- ZrO<sub>2</sub>(110) (polar orthorhombic hafnia type)/Zn(0001) interface: r2SCAN+rVV10 with HSE06 band edges electron barrier 1.92 eV
- KN<sub>3</sub>(100) (I4/mcm) contacted by CaAg(010) (Cmcm): r2SCAN+rVV10 with HSE06 band edges (remark: this method failed a lab check: a barrier's change between two metals on one substrate) electron barrier 1.00 eV, hole barrier 4.52 eV
- monolayer GeSe on In(101): r2SCAN+rVV10 with HSE06 band edges (remark: this method failed a lab check: a barrier's change between two contacts, against spectra) electron barrier 0.709 eV, hole barrier 1.16 eV
- Fm-3m Cu(111) on Fm-3m ThO2(111): r2SCAN+rVV10 with HSE06 band edges (remark: this method failed a lab check: a barrier's change between two metals on one substrate) electron barrier 2.36 eV, hole barrier 3.67 eV
- Ti2AlC on GaSb(001): r2SCAN with HSE06 band edges (remark: this method failed a lab check: a barrier's change between two contacts on one III–V crystal; this method failed a lab check: a barrier's change between two nitrides or other such compounds on Si or Ge) electron barrier 0.442 eV, hole barrier 0.0954 eV
- KN<sub>3</sub>(001) (I4/mcm) contacted by PrCd(100) (Pm-3m): r2SCAN+rVV10 with HSE06 band edges (remark: this method failed a lab check: a barrier's change between two metals on one substrate; 4f levels left out) electron barrier 2.12 eV, hole barrier 3.40 eV
- CuGaSe<sub>2</sub>(110) (I-42d) contacted by Fe(110) (Im-3m): r2SCAN+rVV10 with HSE06 band edges (remark: this method failed a lab check: a barrier's change between two metals on one substrate) electron barrier 0.115 eV, hole barrier 1.25 eV
- Pt(001) on TeO2(100) (paratellurite structure): r2SCAN+rVV10 with HSE06 band edges electron barrier 2.21 eV
- graphite/ZrSe<sub>2</sub> monolayer junction: r2SCAN+rVV10 with HSE06 band edges (remark: this method failed a lab check: a barrier's change between two contacts, against spectra) electron barrier 0.224 eV, hole barrier 0.818 eV
- Zr(10-10)/ZrS<sub>2</sub> monolayer junction: r2SCAN+rVV10 with HSE06 band edges (remark: the sheet didn't stay whole; this method failed a lab check: a barrier's change between two contacts, against spectra) electron barrier 0.652 eV, hole barrier 1.33 eV
- Fm-3m TiN(100) on P-43m Cu3TaTe4(100): r2SCAN+rVV10 with HSE06 band edges (remark: this method failed a lab check: a barrier's change between two metals on one substrate) electron barrier 0.251 eV, hole barrier 1.38 eV
- ZrO<sub>2</sub>(−111) (baddeleyite type)/Cr(110) interface: r2SCAN+rVV10 with HSE06 band edges electron barrier 1.10 eV